1. trigonal CsLiTiCl6 (P312): r2SCAN+rVV10 mean Bader atomic volume of cesium 38.5 Å³, mean Bader atomic volume of lithium 3.5 Å³, mean Bader atomic volume of titanium 8.2 Å³, mean Bader atomic volume of chlorine 31.6 Å³
2. Nb3Rh3Ir2 (Pmmm): DFT-r2SCAN mean Bader atomic volume of niobium 12.6 Å³, mean Bader atomic volume of rhodium 15.6 Å³, mean Bader atomic volume of iridium 18.6 Å³
3. orthorhombic Zr2RhAs (Amm2): DFT-r2SCAN mean Bader atomic volume of zirconium 14.6 Å³, mean Bader atomic volume of rhodium 22.7 Å³, mean Bader atomic volume of arsenic 22.5 Å³
4. tetragonal Ta5Nb4Ir (P4/mmm): DFT-r2SCAN mean Bader atomic volume of tantalum 17.5 Å³, mean Bader atomic volume of niobium 16.9 Å³, mean Bader atomic volume of iridium 21.1 Å³
5. tetragonal LaB2C2 (I4/mcm): DFT-r2SCAN mean Bader atomic volume of lanthanum 19.9 Å³, mean Bader atomic volume of boron 3.8 Å³, mean Bader atomic volume of carbon 15.3 Å³
6. triclinic Ag2SiTeS4 (P1): r2SCAN+rVV10 mean Bader atomic volume of silver 19.9 Å³, mean Bader atomic volume of silicon 5.8 Å³, mean Bader atomic volume of tellurium 26.2 Å³, mean Bader atomic volume of sulfur 25.5 Å³
7. cubic Cs2KIrCl6 (Fm-3m): r2SCAN+rVV10 mean Bader atomic volume of cesium 38.2 Å³, mean Bader atomic volume of potassium 18.7 Å³, mean Bader atomic volume of iridium 14.7 Å³, mean Bader atomic volume of chlorine 30.4 Å³
8. orthorhombic C4H10N2O2 (Pnma): r2SCAN+rVV10 mean Bader atomic volume of carbon 7.9 Å³, mean Bader atomic volume of hydrogen 5.1 Å³, mean Bader atomic volume of oxygen 17.5 Å³, mean Bader atomic volume of nitrogen 17.8 Å³
9. Sc6Rh5Au (Cmmm): DFT-r2SCAN mean Bader atomic volume of scandium 10.2 Å³, mean Bader atomic volume of rhodium 23.5 Å³, mean Bader atomic volume of gold 25.2 Å³
10. N-niobia: DFT-r2SCAN mean Bader atomic volume of niobium 9.5 Å³, mean Bader atomic volume of oxygen 15.4 Å³
11. orthorhombic CsNiAcF6 (Imma): r2SCAN+U mean Bader atomic volume of cesium 35.8 Å³, mean Bader atomic volume of nickel 9.2 Å³, mean Bader atomic volume of actinium 21.9 Å³, mean Bader atomic volume of fluorine 15.7 Å³
12. cubic Zn4P6N12Te (I-43m): DFT-r2SCAN mean Bader atomic volume of zinc 11.7 Å³, mean Bader atomic volume of phosphorus 3.4 Å³, mean Bader atomic volume of nitrogen 15.0 Å³, mean Bader atomic volume of tellurium 39.4 Å³
13. tetragonal MnIr4Al5 (P4/mmm): DFT-r2SCAN mean Bader atomic volume of manganese 16.2 Å³, mean Bader atomic volume of iridium 23.0 Å³, mean Bader atomic volume of aluminum 5.4 Å³
14. monoclinic AgGaO(SO4) (C2/c): DFT-r2SCAN mean Bader atomic volume of silver 17.5 Å³, mean Bader atomic volume of gallium 7.7 Å³, mean Bader atomic volume of sulfur 3.4 Å³, mean Bader atomic volume of oxygen 12.9 Å³
15. hexagonal CaPdAl9 (P63/mmc): DFT-r2SCAN mean Bader atomic volume of calcium 15.4 Å³, mean Bader atomic volume of palladium 33.8 Å³, mean Bader atomic volume of aluminum 16.9 Å³
16. orthorhombic K2LiPuCl5 (Cmc21): r2SCAN+U mean Bader atomic volume of potassium 21.7 Å³, mean Bader atomic volume of lithium 3.7 Å³, mean Bader atomic volume of plutonium 24.4 Å³, mean Bader atomic volume of chlorine 35.6 Å³
17. orthorhombic K3SnIrCl8 (Pmn21): r2SCAN+rVV10 mean Bader atomic volume of potassium 20.7 Å³, mean Bader atomic volume of tin 17.9 Å³, mean Bader atomic volume of iridium 16.3 Å³, mean Bader atomic volume of chlorine 30.8 Å³
18. Hf3TaMn3Fe5 (P3m1): DFT-r2SCAN mean Bader atomic volume of hafnium 14.3 Å³, mean Bader atomic volume of tantalum 16.9 Å³, mean Bader atomic volume of manganese 13.9 Å³, mean Bader atomic volume of iron 14.3 Å³
19. HfZr6In5 (P2/m): DFT-r2SCAN mean Bader atomic volume of hafnium 21.4 Å³, mean Bader atomic volume of zirconium 18.9 Å³, mean Bader atomic volume of indium 26.2 Å³
20. KLi2VO4 (I-42m): DFT-r2SCAN mean Bader atomic volume of potassium 16.8 Å³, mean Bader atomic volume of lithium 3.5 Å³, mean Bader atomic volume of vanadium 7.4 Å³, mean Bader atomic volume of oxygen 17.1 Å³
21. monoclinic C17H8Br2O3 (C2/c): r2SCAN+rVV10 mean Bader atomic volume of carbon 10.2 Å³, mean Bader atomic volume of hydrogen 6.1 Å³, mean Bader atomic volume of oxygen 15.3 Å³, mean Bader atomic volume of bromine 34.6 Å³
22. tetragonal WMoB2 (I41md): DFT-r2SCAN mean Bader atomic volume of tungsten 13.0 Å³, mean Bader atomic volume of molybdenum 12.3 Å³, mean Bader atomic volume of boron 8.0 Å³
23. monoclinic VPd8Cu2 (C2/m): DFT-r2SCAN mean Bader atomic volume of vanadium 9.8 Å³, mean Bader atomic volume of palladium 15.4 Å³, mean Bader atomic volume of copper 11.4 Å³
24. monoclinic Mg2NiSn2 (C2/m): DFT-r2SCAN mean Bader atomic volume of magnesium 7.3 Å³, mean Bader atomic volume of nickel 23.3 Å³, mean Bader atomic volume of tin 32.6 Å³